DFT results

## cubic VRuIrAl (#216)
r2SCAN meta-GGA results
V/N: 13 Å3/atom

## tetragonal ordered BaAg2Sb0.5As1.5 (#115)
r2SCAN meta-GGA results
V/N: 24 Å3/atom

## monoclinic Zr2TaSe6 (#12)
r²SCAN+rVV10 results
V/N: 25 Å3/atom

## Y5Sn2Bi2 (Cmce)
r²SCAN+rVV10 results
V/N: 29 Å3/atom

## orthorhombic CaAgSi (#44)
r2SCAN meta-GGA results
V/N: 21 Å3/atom

## tetragonal Y2PtCu3Al4 (#115)
r2SCAN meta-GGA results
V/N: 17 Å3/atom

## rhombohedral Cu3NbTe3Se (#160)
r²SCAN+rVV10 results
V/N: 25 Å3/atom

## tetragonal Tl2ZrF6 (#136)
r2SCAN meta-GGA results
V/N: 21 Å3/atom

## cubic LaGa (#221)
r2SCAN meta-GGA results
V/N: 27 Å3/atom

## hexagonal SmMg2Cu9 (#194)
r2SCAN meta-GGA results
V/N: 14 Å3/atom

## Sr2Ir3Ga9 (C2/c)
r2SCAN meta-GGA results
V/N: 18 Å3/atom

## rhombohedral PmCuPBr (#166)
r²SCAN+rVV10 results
V/N: 23 Å3/atom

## rhombohedral Cs3Np3SnS8 (#166)
r²SCAN+rVV10 results
V/N: 31 Å3/atom

## rhombohedral CaScBi2 (#166)
r²SCAN+rVV10 results
V/N: 30 Å3/atom

## K3CuH4 (Pmmn)
r2SCAN meta-GGA results
V/N: 17 Å3/atom

## tetragonal RbRuIrAs2 (#119)
r2SCAN meta-GGA results
V/N: 23 Å3/atom

## orthorhombic CuMnNpS4 (#74)
r2SCAN meta-GGA results
V/N: 21 Å3/atom

## tetragonal FeAl5 (#140)
r2SCAN meta-GGA results
V/N: 16 Å3/atom

## orthorhombic Pd2Au5Ga (#55)
r2SCAN meta-GGA results
V/N: 17 Å3/atom

## cubic Ba2TbReO6 (#225)
r2SCAN meta-GGA results
V/N: 15 Å3/atom

## triclinic LiTi8O16 (#1)
r²SCAN+U results
V/N: 11 Å3/atom

## Ba2Sc2Si2O (I4/mmm)
r²SCAN+rVV10 results
V/N: 24 Å3/atom

## orthorhombic Sc5Ru6Si (#71)
r2SCAN meta-GGA results
V/N: 16 Å3/atom

## tetragonal Ca2NiPt4Sb3 (#115)
r2SCAN meta-GGA results
V/N: 21 Å3/atom